First-principles data

MgIr$_{8}$ intermetallic in I4/mmm, no. 139, (110) facet, 11.5 Å film; HSEsol (remark: doubtful: it includes the strain energy of another functional's geometry); specific surface energy 3.4 J/m^2
RuPdGa$_{2}$ intermetallic in P4/mmm, no. 123, (110) facet, 4.3 Å film; r2SCAN; specific surface energy 1.6 J/m^2
NbS2 in P-6m2, sheet, 2 layers; HSE06+D3(BJ); work function Φ 6.4 eV
Pb3 S1 Se2 in P2$_{1}$/m, no. 11, neutral vacant selenium site (site 1 of 2), 24-atom cell; PBEsol; calculated highest occupied to lowest unoccupied eigenvalue gap 0.000 eV
silver bismuth antimonide (Ag$_{4}$BiSb) in F$\bar{4}$3m, no. 216, neutral nitrogen in an interstitial position, 24-atom cell; LDA; D(E) averaged from about 0.4 eV below to about 0.4 eV above E$_{F}$ 0.345 states/eV per atom
rock-salt KBr in Fm-3m, (001) surface, 16.4 Å film; HSE06; calculated lowest direct band-gap energy E$_{dir}$ 5.496 eV [measured: bulk KBr (Fm-3m): band gap 7.6 eV]
tantalum niobium carbide (TaNbC$_{2}$) in R$\bar{3}$m, no. 166; r2SCAN; unit cell dimension a 3.163 Å; cell length c 31.02 Å
stibnite Sb2S3 in Pnma, Ta substituting for Sb (5-fold site), 1 in 16; LDA (remark: doubtful: the moment doesn't fit the electron count, so bands are partly filled on this k-mesh); net spin magnetic moment per cell 0.772 μB; largest local magnetic moment (spin contribution) 0.419 μB